First-principles data

r²SCAN+rVV10//rev-vdW-DF2 gives H loss from SiH4* to give SiH3* and H* on the Si-terminated (112) facet of tetragonal-phase WSi2 already carrying 6.4 Br adatoms per nm² (1.24 nm² cell) (remark: the same calculation in rev-vdW-DF2 missed its lab check on clean surfaces' barriers; the surface itself rearranges; the layer has a lower arrangement that the search missed) an activation energy from the adsorbed reactant of 0.83 eV.
RPBE//rev-vdW-DF2 predicts that H transfer from adsorbed CH2NH2 to the Ni/Si-terminated NiSi(010) surface (unit cell with b < a < c) to give CHNH2* and H* has an activation energy from the adsorbed reactant of 1.31 eV.
r²SCAN+rVV10//rev-vdW-DF2 predicts that the reaction Rh(acac)(cod)* → Rh(cyclo[CCH2CH2CHCHCH2CH2CH])(acac)* + H* on Rh(211) (acac: acetylacetonate, cod: 1,5-cyclooctadiene) (remark: the same calculation in rev-vdW-DF2 missed its lab check; the slab's lower magnetic state isn't used) has an activation energy from the adsorbed reactant of 0.30 eV and a transition-state level on the energy profile, with the gas-phase reactant as zero of -3.96 eV.
RPBE//rev-vdW-DF2 gives Al(iPr-amd)(C2H5)(ads) → Al(C2H5)(ads) + iPr-amd(ads) on Ni2Al3(10-11) with Al termination (iPr-amd: N,N'-diisopropylacetamidinate) an activation energy from the adsorbed reactant of 0.79 eV.
r²SCAN+rVV10//rev-vdW-DF2 gives the reaction MoCp2* → Mo(Cp)* + (Cp)* on Si-terminated hexagonal MoSi2(10-11) (remark: the same calculation in rev-vdW-DF2 missed its lab check; the surface itself rearranges) an activation energy from the adsorbed reactant of 1.25 eV.
RPBE//rev-vdW-DF2 gives AlH(CH3)2Cl* → AlH(CH3)2* + Cl* on Al/Cu-terminated θ-CuAl2(101) (remark: a bond is so stretched that an adsorbate may be little more than its pieces) an activation energy from the adsorbed reactant of 0.28 eV.
optB88-vdW//rev-vdW-DF2 predicts that the reaction MoCp2Cl2* → MoCpCl2* + (Cp)* on Mo(110) precovered with 14.3 Al per nm² (1.75 nm² cell) (remark: the same calculation in rev-vdW-DF2 missed its lab check on clean surfaces' barriers; only an estimate, as no saddle converged) has an activation energy from the adsorbed reactant of 0.94 eV and a transition-state level on the energy profile, with the gas-phase reactant as zero of -0.70 eV.
r²SCAN+rVV10//rev-vdW-DF2 predicts that the reaction CCCHO* → HCO* + C2* on Ir(100) (remark: the same calculation in rev-vdW-DF2 missed its lab check) has an activation energy from the adsorbed reactant of 0.95 eV.
RPBE//rev-vdW-DF2 predicts that the reaction Ru(CH2CHCHCH2)(PhEt)* → Ru(CH2CHCHCH2)* + PhEt* on Ru(10-15) precovered with 1.2 PhEt per nm² (1.69 nm² cell, PhEt: ethylbenzene) (remark: an adsorbate's ring lies on the surface, and has nearly left its metal; the barrier may be too high, as the path starts above the reactants' lowest state; the saddle has no imaginary mode on a rigid slab) has an activation energy from the adsorbed reactant of 0.88 eV.
RPBE//rev-vdW-DF2 gives TaI5(ads) → TaI4(ads) + I(ads) on Al-terminated Al3Ta(110), CH3-precovered at 7.2 nm⁻² (1.4 nm² cell) (remark: the layer has a lower arrangement that the search missed; the layer rearranges into a higher form than its reference, and a lower one may exist; only an estimate, as no saddle converged; the reactant is unbound in this method, so this means little) an activation energy from the adsorbed reactant of 0.53 eV.
optB88-vdW//rev-vdW-DF2 predicts that the reaction Al(C2H5)2(EtCp)* → Al(C2H5)2* + (EtCp)* on Al/Ir-terminated IrAl(110) (remark: the same calculation in rev-vdW-DF2 missed its lab check; an adsorbate's ring lies on the surface, and has nearly left its metal) has an activation energy from the adsorbed reactant of 0.64 eV.
rev-vdW-DF2 gives Cl loss from adsorbed SiH2Cl2 to give SiH2Cl* and Cl* on the Co/Si termination of CoSi(100) after preadsorption of 3.4 CH2CHCH2/nm² (1.17 nm² cell) (remark: this method missed its lab check on clean surfaces' barriers; the layer rearranges into a higher form than its reference, and a lower one may exist; an adsorbed state may be short-lived; it may split as it lands; the saddle has no imaginary mode on a rigid slab) an activation energy from the adsorbed reactant of 0.41 eV.
optB88-vdW//rev-vdW-DF2 predicts that AlH(CH3)(a) → AlH(a) + CH3(a) at the Al-terminated NiAl(100) surface (remark: the same calculation in rev-vdW-DF2 missed its lab check) has an activation energy from the adsorbed reactant of 0.71 eV.
r²SCAN+rVV10//rev-vdW-DF2 gives the reaction Si3H8* → SiH3SiH2* + SiH3* on Si-terminated TaSi2(10-12) precovered with 11.8 Si per nm² (1.53 nm² cell) (remark: the same calculation in rev-vdW-DF2 missed its lab check on clean surfaces' barriers) an activation energy from the adsorbed reactant of 1.00 eV, a reverse reaction barrier with respect to separately adsorbed products of 2.66 eV and a transition-state level on the energy profile, with the gas-phase reactant as zero of 0.39 eV.
r²SCAN+rVV10//rev-vdW-DF2 predicts that the bond scission of adsorbed Pt(CH3)2(CO)2 that gives Pt(CH2)(CH3)(CO)2* and H* on platinum (111) (remark: the same calculation in rev-vdW-DF2 missed its lab check) has an activation energy from the adsorbed reactant of 0.72 eV and a transition-state level on the energy profile, with the gas-phase reactant as zero of -2.51 eV.
RPBE//rev-vdW-DF2 gives the dissociation of SiClN(CH3)2* into SiN(CH3)2* and Cl* on the Si-terminated HfSi(210) surface (lattice parameters b < c < a) an activation energy from the adsorbed reactant of 0.26 eV.